{"formula": "TaNbO2Br4I2", "sg": "Cm", "xc": "GGA-PBEsol", "directional harmonic mean hole mass ⟨1/mh*⟩⁻¹ [m_0]": 1.412}
{"formula": "RbCdIrIBr3Cl2", "sg": "P1", "xc": "GGA-PBEsol", "directional harmonic mean hole mass ⟨1/mh*⟩⁻¹ [m_0]": 1.974, "G_VRH [GPa]": 5.41, "E_VRH [GPa]": 14.45, "highest Γ-point phonon frequency of the simulation cell [1/cm]": 317.7, "E_mix (ref. RbCdIrBr4Cl2 and RbCdIrI4Cl2, both C2) [meV/atom]": -3.637, "ν (Hill average)": 0.335}
{"formula": "SrInClBr2", "sg": "P21/m", "xc": "LDA", "remark": "doubtful", "directional harmonic mean hole mass ⟨1/mh*⟩⁻¹ [m_0]": 5.001}
{"formula": "GaSnIO6", "sg": "P312", "xc": "r²SCAN", "directional harmonic mean hole mass ⟨1/mh*⟩⁻¹ [m_0]": 0.530}
{"formula": "Rb2CdF2Br2", "sg": "I4/mmm", "xc": "r²SCAN", "remark": "doubtful", "directional harmonic mean hole mass ⟨1/mh*⟩⁻¹ [m_0]": 2.169}
{"formula": "stannite CZSiS", "sg": "I-42m", "xc": "WC", "directional harmonic mean hole mass ⟨1/mh*⟩⁻¹ [m_0]": 0.485}
{"formula": "InGa3AlAs5", "sg": "R3m", "xc": "r²SCAN", "directional harmonic mean hole mass ⟨1/mh*⟩⁻¹ [m_0]": 0.153}
{"formula": "Na4Ag2PSb", "sg": "Amm2", "xc": "r²SCAN", "directional harmonic mean hole mass ⟨1/mh*⟩⁻¹ [m_0]": 0.516}
{"formula": "In3Ga5P2As6", "sg": "R3m", "xc": "r2SCAN+rVV10", "directional harmonic mean hole mass ⟨1/mh*⟩⁻¹ [m_0]": 0.126}
{"formula": "ScIn6GaN8", "sg": "P3m1", "xc": "r²SCAN", "directional harmonic mean hole mass ⟨1/mh*⟩⁻¹ [m_0]": 0.311}
{"formula": "In6AlP5As2", "sg": "R3m", "xc": "r²SCAN", "directional harmonic mean hole mass ⟨1/mh*⟩⁻¹ [m_0]": 0.206}
{"formula": "NaIrTe2", "sg": "P63/mmc", "xc": "r²SCAN", "directional harmonic mean hole mass ⟨1/mh*⟩⁻¹ [m_0]": 0.574}
{"formula": "Sr3Be3SbAs2H3", "sg": "R3", "xc": "GGA-PBEsol", "directional harmonic mean hole mass ⟨1/mh*⟩⁻¹ [m_0]": 1.521, "G_VRH [GPa]": 48.29, "E_VRH [GPa]": 114.0, "highest Γ-point phonon frequency of the simulation cell [1/cm]": 1436, "E_mix (ref. SrBeAsH and SrBeSbH, both P3m1) [meV/atom]": 7.693, "ν (Hill average)": 0.181}
{"formula": "Zn6SSe5", "sg": "P3m1", "xc": "r²SCAN", "directional harmonic mean hole mass ⟨1/mh*⟩⁻¹ [m_0]": 0.364}
{"formula": "ordered Cs0.4Na0.6H", "sg": "C2/m", "xc": "r2SCAN+SOC", "remark": "doubtful", "directional harmonic mean hole mass ⟨1/mh*⟩⁻¹ [m_0]": 1.599}
{"formula": "ZnLi2SiS4", "sg": "Pmn21", "xc": "GGA-PBEsol", "remark": "doubtful", "directional harmonic mean hole mass ⟨1/mh*⟩⁻¹ [m_0]": 1.280}
{"formula": "AsSeCl", "sg": "P21/m", "xc": "r²SCAN", "directional harmonic mean hole mass ⟨1/mh*⟩⁻¹ [m_0]": 1.143}
{"formula": "YLuPdZnO6", "sg": "R3", "xc": "GGA-PBEsol", "directional harmonic mean hole mass ⟨1/mh*⟩⁻¹ [m_0]": 1.594, "G_VRH [GPa]": 43.93, "E_VRH [GPa]": 117.3, "highest Γ-point phonon frequency of the simulation cell [1/cm]": 623.1, "E_mix (ref. Y2PdZnO6 and Lu2PdZnO6, both R-3) [meV/atom]": 0.805, "ν (Hill average)": 0.335}
{"formula": "Ba2ZnO2Cl2", "sg": "C2/m", "xc": "r²SCAN", "remark": "doubtful", "directional harmonic mean hole mass ⟨1/mh*⟩⁻¹ [m_0]": 2.447}
{"formula": "MgZn4Se2Te3", "sg": "R3m", "xc": "GGA-PBEsol", "directional harmonic mean hole mass ⟨1/mh*⟩⁻¹ [m_0]": 0.230}
{"formula": "BiScO2S", "sg": "P4mm", "xc": "LDA", "directional harmonic mean hole mass ⟨1/mh*⟩⁻¹ [m_0]": 0.633, "G_VRH [GPa]": 26.74, "E_VRH [GPa]": 74.04, "elastic constant C11 [GPa]": 189.4, "elastic constant C12 [GPa]": 84.47}
{"formula": "Ca2MgSe3", "sg": "P-3m1", "xc": "r²SCAN", "directional harmonic mean hole mass ⟨1/mh*⟩⁻¹ [m_0]": 0.448}
{"formula": "Ba2C3", "sg": "Pnnm", "xc": "PBEsol+D3(BJ)", "directional harmonic mean hole mass ⟨1/mh*⟩⁻¹ [m_0]": 1.016}
{"formula": "LuAlCl6", "sg": "C2", "xc": "r2SCAN+D3(BJ)-ATM+SOC", "remark": "doubtful", "directional harmonic mean hole mass ⟨1/mh*⟩⁻¹ [m_0]": 1.833}